Simulation summary

HSE06 on r2SCAN geometries predicts that GaN (P63mc) with Hf on 2.78% of the Ga sites (1.2×10²¹ cm⁻³) (periodic array of neutral dopants, at the undoped r2SCAN lattice, no spin-orbit coupling) (remark: not checked against measurements) has a no. of mobile electrons per dopant atom of 1 and a computed forbidden energy gap of the dopant-free host of 3.199 eV.